monoclinic ZrO2 in P21/c, N on O's site, charge +2, spin 1/2, on the O site with 3 Zr at a mean 2.09 Å, about C1 symmetry, nucleus: Zr with 7 O at 2.03 to 2.29 Å, 3.12 Å from the atom with the most spin
functional: PBEsol on HSE06 geometries
remark: the isotropic part is numerically unsure by about 3 MHz; the isotropic part lacks core polarization
isotropic ⁹¹Zr hyperfine coupling a: -20.1 MHz